DFT results

CdSnPAs in R3m, No. 160, under uniaxial strain of -2.4% in the [0001] direction by GGA-PBEsol => lattice constant a 4.276 Å, lattice constant c 20.11 Å, density 5.272 g/cm³, mean distance to the nearest neighbour 2.553 Å, shortest distance from P to its first shell of neighbours 2.576 Å, longest distance from P to its first shell of neighbours 2.646 Å
MoRh in R3̄m, No. 166 by GGA-PBEsol => lattice constant a 2.721 Å, lattice constant c 13.43 Å, density 11.50 g/cm³, mean distance to the nearest neighbour 2.721 Å, shortest distance from Rh to its first shell of neighbours 2.721 Å, longest distance from Rh to its first shell of neighbours 2.734 Å
SnSi₃CGe₃ in Amm2, No. 38, under uniaxial strain of -2% in the [010] direction by GGA-PBEsol => density of states within about 0.2 eV of the Fermi level 0.243 states/eV per atom
LaPdInO₄ in I4mm, No. 107 by optB88-vdW => computed band gap 0.0 eV
Ag2TaNbO6 in R3 by r²SCAN => computed band gap 2.3 eV
Cs₂AuInBr₆ in Fm3̄m, No. 225, cell parameters taken from Cs₂AgInBr₆ by GGA-PBE (remark: without LO-TO splitting) => top optical phonon 137 cm-1
spinel Zn2SnO4 in Fd-3m by SevenNet-l3i5 (machine-learned potential) => volume 12 Å³/atom
NbW₂Mo in Imm2, No. 44, shear strain of +5.4% between the [001] and [100] directions by r²SCAN => density of states within about 0.2 eV of the Fermi level 0.419 states/eV per atom
In₅S₅Cl in P2₁/m, No. 11, biaxial ε∥ = +1.5%, (001) plane by GGA-PBE (remark: doubtful: the k-points may have missed a band edge, or a crossing of bands) => hole mass (harmonic mean over directions) 0.856 m_e
HfSe2 in P21/c, +2% biaxial strain in the (100) plane by r²SCAN (remark: doubtful) => static permittivity 23; vs measured: unstrained HfSe2 (P-3m1): static permittivity 38.2 (in the basal plane, infrared reflectivity)
WS₂ (tungsten disulfide) in P6₃/mmc, No. 194, biaxial ε∥ = +4.5%, (0001) plane by HSE => computed band gap 0.9 eV; vs measured: unstrained WS2 (2H, P63/mmc): band gap 1.4 eV (bulk, indirect)
Ti₂TaVC₄ in C2/m, No. 12, (001) plane strained biaxially by -4.5%, remaining dimensions unchanged by GGA-PBE => computed band gap 0.0 eV
Ru (ruthenium) in Fm3̄m, No. 225 by BLYP => elastic constant C44 199.1 GPa, Poisson's ratio (Hill average) 0.257, longitudinal speed of sound in a polycrystal 6.370 km/s, transverse speed of sound in a polycrystal 3.644 km/s, elastic Debye temperature 493.8 K; vs measured: Ru (P63/mmc): longitudinal speed of sound 6530 m/s, transverse speed of sound 3668 m/s (polycrystal, 293 K); Ru (hcp, P63/mmc): Poisson's ratio 0.251; Ru (hexagonal, P63/mmc): Debye temperature 600 K (approximate)
TiF₄ (titanium tetrafluoride) in I4/mmm, No. 139 by PBE0 => computed band gap 5.8 eV
CsGeBrCl₂ in P4/mmm, No. 123, cell parameters taken from CsSnBrCl₂ by GGA-PBE => mean electron mass 0.22 m_e
WSe₃ (tungsten triselenide) in P6/mmm, No. 191, P = 8 GPa by GGA-PBEsol => volume 29 Å³/atom